Computed values

Formula & System & Method & Remark & Energy of the initial state relative to the neutral passivated site alone and HCl in the gas [eV] & Energy of the transition state relative to the neutral passivated site alone and HCl in the gas [eV] & Energy of the final state relative to the neutral passivated site alone and HCl in the gas [eV] & Reaction energy from separated reactants to separated products [eV] \\
\hline
Si dangling bond backed by two C and one N near the nitrided SiO2/4H-SiC(11-20) interface & 0.6 Å into the 4H-SiC from interface 1, total charge 0, reaction: Si-H + HCl → Si-Cl + H2 & DFT-r2SCAN & one path at one site in one model; not checked against measurements & 1.34 & 1.96 & 0.30 & -0.63 \\